DFT (r2SCAN) run on InGaZnO4 in a low-density amorphous state at 4.75 g/cm³, O vacancy holding one H (charge 0; as H on metal; the missing O was bonded to 2 In and 1 Ga; nearest metals Ga at 1.6 Å, In at 2.3 Å, In at 3.2 Å, Ga at 3.3 Å and In at 3.6 Å) (remark: not checked against measurements; a learned potential made the glass; this form is never the stable one in HSE06) finished: root-mean-square width of the entire electron spin resonance spectrum arising from indium, gallium and hydrogen hyperfine interactions = 802.8 mT, rms width of the whole ESR spectrum from In, Ga and H hyperfine coupling with the dominant nucleus omitted = 35.1 mT, spin participation number divided by the number of atoms in the cell (N ≈ 170) = 0.025